Computed values

| compound | system | method | remark | result |
|---|---|---|---|---|
| dried amorphous SiO2, with strained, exposed Si and 1.4 free OH per nm² | reaction Ru(tmm)(CO)3 → Ru(tmm)(CO)2* + CO (Ru(tmm)(CO)3 = tricarbonyl(trimethylenemethane)ruthenium) at a full inhibitor layer of aniline (bound by aniline → C6H6N* + H*; 1.4 per nm²), less one molecule per cell,, 1.45 nm² cell | r2SCAN+rVV10 | an unconfirmed saddle; one patch of a glass that a learned potential made; the slab has a lower form | Bader charge on the reacting O atom in the transition state -1.67 e; Bader charge on the reacting Ru atom in the transition state 0.83 e; Bader charge on the reacting C atom in the transition state 1.12 e |
| splitting of adsorbed CH$_3$CC into adsorbed CH$_2$CC and one hydrogen adatom on the silicon-terminated (10$\bar{1}$1) plane of hexagonal MoSi$_2$ | - | optB88-vdW//rev-vdW-DF2 | the same calculation in rev-vdW-DF2 missed its lab check | forward activation barrier from the adsorbed reactant 1.47 eV |
| bare W(110) surface | Cl atom (in Cl3Hf; bonded to Hf, and to W of the surface; one of 2 alike) of the adsorbed product of the step HfCl4 → HfCl3* + Cl*, coverage 0.88 per nm² | RPBE ΔSCF on r2SCAN+rVV10 geometries | not checked against measurements; the product may have lower forms | ΔE$_B$(Cl 2p3/2) relative to Hf-bonded Cl in HfCl$_4$ gas with the surface's pre-adsorption work function added -2.15 eV |
| wurtzite AlN alloyed with Gd at 16.7% of the cation sites | (0001) film at +1% biaxial strain, one quasi-random Al40Gd8N48 cell, single domain | r2SCAN+rVV10 | not checked against measurements | elastic modulus C11 301 GPa; elastic modulus C12 126 GPa; elastic modulus C13 112 GPa; elastic modulus C33 286 GPa; elastic modulus C44 96 GPa |
| Br atom elimination from IrBr(CO) upon gas-phase electron capture to leave the Ir(CO)⁻ anion | - | r2SCAN-D4//ωB97X-D3(BJ) | not checked against measurements | thermochemical threshold at 0 K 1.72 eV |
| (0001) facet of LaF$_3$ | reaction LaH3* → La vacancy + LaH3(g) at a top La atom (originally bonded to 9 F), 1.33 nm² cell | rev-vdW-DF2//r2SCAN+rVV10 | not checked against measurements | desorption energy (E$_{des}$) of the etch product 6.17 eV |
| pseudomorphic Pd on bare ZrN(100) | 1 monolayer | r2SCAN+rVV10 | - | work function 4.79 eV; d$_{min}$ between first-ML atoms and substrate N 2.12 angstrom; average Bader charge of the first-layer atoms -0.35 e; absolute Hirshfeld spin moment per atom of the top layer 0.00 Bohr magnetons; top-layer d-band center, ε$_d$ − E$_F$ -2.32 eV |
| gaseous RuO(NH2NH)F3 | - | PW6B95-D3(BJ)//ωB97X-D3(BJ) | - | singlet–triplet splitting E(T) − E(S) 22.5 kJ mol⁻¹ |